When Ga on Al's site next to interstitial Cu in alpha-Al2O3 (R-3c) (charge 0, spin 1/2, about C3 symmetry, nucleus: O with 4 Al at 1.81 to 1.99 Å, 4.33 Å from the atom with the most spin, mean of 3 alike) is calculated with DD-PBE0 on HSE06 geometries (remark: this charge is never the stable one; the sign means little, as η is near 1), the oxygen-17 quadrupole coupling constant (QCC) is -2.26 MHz. When a Nb–La defect pair (Nb(Hf)–La(Hf)) in monoclinic hafnium dioxide (P2_1/c, monoclinic) (charge -1, spin 1/2, about C1 symmetry, nucleus: O with 3 Hf at 2.07 to 2.32 Å, 1 Nb at 2.27 Å and 1 O at 2.37 Å, 2.27 Å from the atom with the most spin) is calculated with DFT-HSE06 (remark: the sign means little, as η is near 1), the oxygen-17 quadrupole coupling constant (QCC) is 1.33 MHz and the electric field gradient asymmetry parameter is 0.90. When Co at the Ti position in rutile (titania) (charge +2, spin 3/2, about Cs symmetry, nucleus: O with 1 Co at 1.81 Å and 2 Ti at 2.22 to 2.24 Å, 2.57 Å from the atom with the most spin) is calculated with r²SCAN on HSE06 geometries (remark: a lower, rearranged state exists), the oxygen-17 quadrupole coupling constant (QCC) is -7.25 MHz and the local spin population from Voronoi analysis is 0.671 electrons. We ran DFT-HSE06 on Ge on Zr's site next to Nb on Zr's site in monoclinic ZrO2 (P21/c) (charge -2, spin 1/2, about C1 symmetry, nucleus: O with 1 Nb at 2.02 Å and 2 Zr at 2.11 to 2.16 Å, 2.02 Å from the atom with the most spin) (remark: the sign means little, as η is near 1) and found that its oxygen-17 quadrupole coupling constant (QCC) is 1.63 MHz and its electric field gradient asymmetry parameter is 0.94. We ran r²SCAN on HSE06 geometries on a Ga–Al defect pair (Ga(Hf)–Al(Zr)) in ordered Hf0.5Zr0.5O2 (Pc, monoclinic) (polar orthorhombic phase, Hf and Zr in alternate (001) planes, charge -1, spin 1/2, about C1 symmetry, nucleus: O with 1 Al at 1.95 Å and 1 Zr at 2.42 Å, with the most spin) (remark: this charge is never the stable one) and found that its oxygen-17 quadrupole coupling constant (QCC) is -13.0 MHz and its local spin population from Voronoi analysis is 0.814 electrons. When Cd at the Ga position in monoclinic gallia (charge +1, spin 1, on the Ga site with 6 O at a mean 2.00 Å, about Cs symmetry, nucleus: O with 3 Ga at 1.89 to 2.13 Å and 1 Cd at 2.13 Å, 2.99 Å from the atom with the most spin) is calculated with PBEsol on HSE06 geometries (remark: the sign means little, as η is near 1), the oxygen-17 quadrupole coupling constant (QCC) is 2.89 MHz. When Ru at the Ge position in tetragonal germanium oxide (charge +1, spin 3/2, about D2h symmetry, nucleus: O with 3 Ge at 1.88 to 1.91 Å, 3.92 Å from the atom with the most spin, mean of 8 alike) is calculated with r²SCAN on HSE06 geometries, the oxygen-17 quadrupole coupling constant (QCC) is 7.81 MHz and the local spin population from Voronoi analysis is 0.005 electrons. When Ti on Hf's site next to a vacancy of O in HfSiO4 (I41/amd) (charge +1, spin 1/2, about Cs symmetry, nucleus: O with 1 Si at 1.62 Å, 1 Ti at 2.07 Å and 1 Hf at 2.29 Å, 2.07 Å from the atom with the most spin, mean of 2 alike) is calculated with PBEsol on HSE06 geometries (remark: the sign means little, as η is near 1), the oxygen-17 quadrupole coupling constant (QCC) is -2.86 MHz. When Hf on Si's site next to Zr on Si's site in α-quartz SiO2 (P3221) (charge +1, spin 1/2, about C1 symmetry, nucleus: O with 1 Hf at 2.08 Å and 1 Zr at 2.19 Å, with the most spin) is calculated with r²SCAN on HSE06 geometries, the oxygen-17 quadrupole coupling constant (QCC) is -14.3 MHz and the local spin population from Voronoi analysis is 0.839 electrons.